Computed values

crystal  symmetry  system  theory  remark  result
Ta9V3Nb2  P1  -  PET-OMat-S (machine-learned potential)  -  enthalpy of formation 0.04 eV atom⁻¹
CdGeIn₂N₄  I4̄2m, #121  neutral Cd-site vacancy, 32-atom host supercell, chemical potentials taken from the elemental phases  HSE06  doubtful: it includes the strain energy of another functional's geometry  ΔE_f 3.55 eV
BiInSn₃(001) surface  P2₁/m, #11  8.7 Å thin film  HSE06  -  E_vac − E_F 4.22 eV
Pt₂Sn₃  P6₃/mmc, #194  Ni replacing Sn (10-fold site), doped with 16.7% nickel  PBEsol+DMFT  -  highest long-lived on-site d-electron moment in the paramagnetic (PM) phase 0.519 μB; max. instantaneous d moment 1.032 μB
CaMg2Ir  Cmcm  In substituting for Mg, 1 in 16  r2SCAN+SOC  doubtful: it includes the strain energy of another functional's geometry  energy of substitution -0.44 eV
LaNi2In  Pmma  Pb substituting for In, 1 in 8  r²SCAN  -  density of states within about 0.4 eV of the Fermi energy 0.646 states/eV per atom
In2Ga2Se5Te  Cm  sheet, 2 layers  rVV10  -  energy of cleavage 0.34 J/m2
FeLiO₆Si₂  C2/c, #15  -  r2SCAN+rVV10  not the ground state  largest local spin magnetic moment μ_spin 4.050 μB
Ag₅Al  Cmmm, #65  neutral Ag-site vacancy (site 1 of 3), 36-atom supercell, Ag-rich conditions  BEEF-vdW  doubtful: it includes the strain energy of another functional's geometry  ΔE_f 0.30 eV
ordered InP₀.₅Sb₀.₅(101̄0) surface  P3̄m1, #164  6.9 Å thin film  PBEsol+D3(BJ)  -  E_vac − E_F 4.04 eV
Hg2Zn3Se3Te2  R3m  (11-20) surface, 4.2 Å film  HSE06  -  electron affinity (EA) 3.42 eV
Al₃CuGa₄La₂  P4̄m2, #115  neutral Al-site vacancy (5-fold site), 30-atom host supercell, chemical potentials taken from the elemental phases  r2SCAN+rVV10  doubtful: it includes the strain energy of another functional's geometry  ΔE_f 0.40 eV